Simulation summary

Compound, Symmetry, System, Theory, Remark, Result
the gas-phase dissociative electron attachment e⁻ + FNO2 → FNO⁻ (much stretched) + O, -, -, PBE0-D3(BJ)//ωB97X-D3(BJ), not checked against measurements, thermodynamic energy threshold E_thr at 0 K 1.85 eV
4H-silicon carbide, -, "carbon-boron pair (C_i–B_Si), 4H polytype, charge 0, spin 1/2, on the hexagonal site of Si, about Cs symmetry, nucleus: C with 1 C at 1.52 Å and 3 Si at 1.84 to 1.94 Å, 1.52 Å from the atom with the most spin", DD-PBE0 on HSE06 geometries, -, carbon-13 contact hyperfine coupling -21.6 MHz; b(¹³C) (where A∥ = a + 2b) -1.06 MHz; Voronoi atomic spin population ρ 0.012 electrons
amorphous InGaZnO4 of low density (4.75 g/cm³), -, "Zn atom (bonded to 4 O at 1.91 to 2.07 Å), defect-free, quenched sample 1", r2SCAN with semicore states, such values missed their lab check; a learned potential made the glass, ⁶⁷Zn quadrupolar coupling constant C_Q -12.7 MHz
molybdenum, "Im-3m, cubic", "O_i migration, rate-limiting transition state for 3D diffusion, O adjacent to 4 Mo", DFT-r2SCAN, -, Bader charge on O -1.23 e; oxygen atomic volume V from Bader partitioning 7.8 Å^3
[VO4]3− in water, -, singlet tetrahedral complex, ωB97M-V/SMD//B3LYP-D4 with no outer waters, -, V–O(oxo) Wiberg bond order 1.25
gas-phase dissociative electron attachment e⁻ + ZnEt(OtBu) → ZnEt + OtBu⁻, -, -, ωB97M-V//ωB97X-D3(BJ), not checked against measurements, thermodynamic energy threshold E_thr at 0 K 2.01 eV
gas-phase dissociative ionization e⁻ + TiCl3(OMe) → TiCl3 + OCH3⁺ (rearranged) + 2 e⁻, -, -, PBE0-D3(BJ)//ωB97X-D3(BJ), not checked against measurements, thermodynamic energy threshold E_thr at 0 K 11.24 eV
"H-covered Si(001)-(2×1) with rebonded SB step edges, apart from the reacting sites", -, "reaction Si2H6(g) → Si2H5* + H* (dissociative adsorption; Si2H5 goes to the Ge atom and H to the Si atom) at two neighbouring rebonded atoms at a step's foot (bare Si and bare Ge), 4.73 nm² surface cell", r2SCAN+rVV10, -, "d(Si–Ge) at the TS (bond formed) 3.17 Å; d(H–Si) at the TS (bond formed) 1.74 Å; R(Si-H) in the transition-state geometry, bond broken 1.64 Å; lower bound on ν‡ (imaginary mode, absolute value) 48 cm⁻¹"
O2 adsorbed at the bare TiN(111) surface terminated by Ti atoms, -, "coverage 1.08 per nm², reacted: split into 2 × O (on Ti), 1 O-O bond opened", RPBE, the same calculation in r2SCAN+rVV10 missed its lab check; the program warned about an electronic state; may include a change of the slab's magnetic state; the slab's magnetism is unchecked, reactive adsorption energy from the gas (negative if exothermic) -10.24 eV
"a single Ru adatom at a B step (with a triangular microfacet), with W in every third site of its edge, of Ru(0001)", -, -, transition-state theory on r2SCAN+rVV10 with PBEsol's prefactor, this method missed its lab check on barriers; the program warned about an electronic state; the slab's magnetism may be an artefact; the added element's arrangement is assumed, rate constant k(25 °C) per path for descent of the step by hopping 10 s⁻¹; rate constant k(100 °C) per path for descent of the step by hopping 2000 s⁻¹; rate constant k(250 °C) per path for descent of the step by hopping 840000 s⁻¹; rate constant k(400 °C) per path for descent of the step by hopping 2.4e+07 s⁻¹
an antiparallel bilayer of HfS2 in AbC AcB stacking, -, "sites lettered from the bottom, anions in capitals, doped by two symmetric gates, carriers at 300 K, atoms held fixed", r2SCAN+rVV10, not checked against measurements; rough if the carriers fill a light pocket, Fermi level position with respect to the VBM for 3×10¹³ holes/cm² -76 meV; Fermi level position with respect to the VBM for 1×10¹³ holes/cm² -20 meV; Fermi level position with respect to the VBM for 0.3×10¹³ holes/cm² 24 meV; height of the Fermi level above the bottom of the conduction band at 0.3×10¹³ electrons per square centimeter -62 meV; height of the Fermi level above the bottom of the conduction band at 1×10¹³ electrons per square centimeter -29 meV; height of the Fermi level above the bottom of the conduction band at 3×10¹³ electrons per square centimeter 7 meV
bond cleavage in gaseous SiHF2I⁻ yielding SiF2I⁻ and a neutral H atom, -, -, ωB97M-V//ωB97X-D3(BJ), not checked against measurements, energy of dissociation at 0 K 1.42 eV
electron-impact cracking of CF3CF=CHF gas to F⁺ + CHFCFCF2 + 2e⁻, -, "parent molecule: (Z)-1,2,3,3,3-pentafluoropropene", r2SCAN-D4//ωB97X-D3(BJ), -, thermodynamic energy threshold E_thr at 0 K 22.33 eV
gaseous ZrClI⁻, -, "doublet, anion of: chloroiodozirconium", PBE0-D3(BJ)//ωB97X-D3(BJ), a ground state's spin is unsure, electronic energy of the quartet relative to the doublet -0.09 eV
ferroelectric lithium niobate, "R3c, rhombohedral", substitutional nitrogen on the oxygen site (NO), G0W0 from r2SCAN + r2SCAN relaxation energies, an unsure finite-size correction; the host's gap is unsure; not converged with the cell's size; not checked against measurements, (5+/4+) level relative to the valence band maximum 1.66 eV
"Si(100) 2×1 with each dimer OH-capped on one atom and H-capped on the other, the OH-capped atoms all on the same side of the row, and 3.4 F per nm² substituted for OH", -, "removal of one surface atom as SiF4(g), 1.18 nm² surface cell", HSE06//r2SCAN+rVV10, not checked against measurements; an upper bound, "lowest removal energy found among the sites, with any ligands supplied by the surface 4.97 eV"
dissociative electron attachment to gas-phase Ir(OH) giving OH⁻ and Ir, -, -, ωB97M-V//ωB97X-D3(BJ), not checked against measurements, thermodynamic energy threshold E_thr at 0 K 1.65 eV
amorphous Si3N4 with 4.3×10¹⁴ cm⁻² NH2 and 4.3×10¹⁴ cm⁻² NH, -, "reaction N-H* + HfCl4 → N-HfCl3* + HCl at a full inhibitor layer of butanal (bound by butanal → C4H8O*; 0.9 per nm²), 1.16 nm² slab cell, gas phase at 10 Pa", transition-state theory on ωB97M-V//r2SCAN+rVV10, "not checked against measurements; from a constrained structure, not a true saddle; its edge-sharing tetrahedra may be unusually reactive; one patch of a glass that a learned potential made; the slab has a lower form; with estimated vibrations", "log10 of the net rate per site in s⁻¹ at 150 °C, ignoring competing reactions 3.5; log10 of the net rate per site in s⁻¹ at 250 °C, ignoring competing reactions 4.1; log10 of the net rate per site in s⁻¹ at 350 °C, ignoring competing reactions 4.1"
gas-phase dissociation Mg(EtCp)2 → Mg(EtCp) + EtCp, -, -, PBE0-D3(BJ)//ωB97X-D3(BJ), not checked against measurements, "bond strength (BDE, 0 K) 3.29 eV"
polar orthorhombic (Pca21) ZrO2 with La on 6.25% of the cation sites and Nb on 6.25% of the cation sites, -, "(001) film at +2% biaxial strain, one quasi-random Zr28La2Nb2O64 cell, single domain, axis 1 the long one and 3 along the polarization as counted from fluorite", DFT-PBEsol, not checked against measurements, e33 -2.47 C/m2; e31 -3.62 C/m2; e32 -2.38 C/m2; e15 -0.65 C/m2; e24 0.61 C/m2
gas-phase dissociative ionization e⁻ + SnH2(OMe)2 → SnH2(OMe)⁺ + OCH3 + 2 e⁻, -, -, PBE0-D3(BJ)//ωB97X-D3(BJ), not checked against measurements, thermodynamic energy threshold E_thr at 0 K 10.45 eV
the gas-phase dissociative ionization e⁻ + SiH2F(NsBu2) → SiH2(NsBu2) + F⁺ + 2 e⁻, -, -, B2GP-PLYP-D3(BJ)//ωB97X-D3(BJ), not checked against measurements, thermodynamic energy threshold E_thr at 0 K 23.99 eV
titanium disilicide, "Fddd, orthorhombic", substitutional tin on the titanium site (SnTi), RPBE on r2SCAN geometries, not checked against measurements, solution energy of Sn relative to bulk Sn and bulk Ti 4.54 eV
gas-phase dissociation MgH(tBu)⁺ → Mg(tBu)⁺ + H, -, -, ωB97M-V//ωB97X-D3(BJ), not checked against measurements, energy of dissociation at 0 K 1.88 eV